Calculated properties

[r2SCAN] PdCs2F6 [Fm-3m, no. 225], silver-on-palladium substitution, 1 in 4: net spin magnetisation per cell = 1 Bohr magnetons, highest spin magnetic moment among all atomic sites = 0.431 Bohr magnetons
[PBEsol] A15 Nb3Ge [Pm-3n], neutral Nb-on-Ge antisite, 32-atom cell: average outward displacement of the defect's nearest neighbors = 0.029 angstrom, maximum host-atom displacement = 0.034 angstrom
[PBEsol] rock-salt CdS [Fm-3m, no. 225], neutral interstitial lithium atom, 32-atom cell (remark: doubtful): net spin magnetisation per cell = 0.106 Bohr magnetons, highest spin magnetic moment among all atomic sites = 0.002 Bohr magnetons
[PBE+D3(BJ)] AlB3N2P2 [Cm, no. 8], nanosheet, 1 layer: energy of cleavage = 0.38 J/m2
[PBE+D3(BJ)] zinc-blende Sn0.5Ge0.5, (1 1 0) surface, 10.8 Å film, hydrogen-capped: conduction band minimum below the vacuum level = 3.89 eV
[r2SCAN] InNbO4 [P2/c], (001) surface, 10.3 Å film: avg. NN distance r_NN = 1.935 angstrom, extent of the slab's atomic coordinates along the surface normal = 9.463 angstrom, minimum atomic pair distance r_min = 1.806 angstrom
[LDA] ordered SnS0.5Se1.5 [P2/m, no. 10], phosphorus-on-sulfur substitution, 1 in 4 (remark: doubtful: the moment doesn't fit the electron count, so bands are partly filled on this k-mesh): net spin magnetisation per cell = 0.806 Bohr magnetons, highest spin magnetic moment among all atomic sites = 0.401 Bohr magnetons
[PBEsol] monoclinic KO3Cl, (0 1 0) surface, 8.4 Å film: valence band maximum below the vacuum level = 6.64 eV
[PBE] WTa [Cmmm, no. 65], (1 0 0) surface, 4.9 Å film: surface energy = 3.41 J/m2
[MACE-MPA-0+D3(BJ) (machine-learned potential)] ordered InSe0.5S0.5 [P-3m1, no. 164]: G_Hill = 16.51 GPa, Hill Young's modulus E_H = 42.48 GPa, stiffness matrix element C11 = 73.65 GPa, stiffness matrix element C12 = 27.66 GPa, stiffness matrix element C13 = 12.64 GPa, stiffness matrix element C33 = 52.83 GPa
[rev-vdW-DF2] BN [P-6m2], sheet, 1 layer: avg. NN distance r_NN = 1.449 angstrom, vertical distance between the top and bottom atoms = 0.000 angstrom, length of lattice vector a = 2.509 angstrom
[PBE+D3(BJ)] K2ZnCdO3 [P21]: electron band mass = 0.23 m0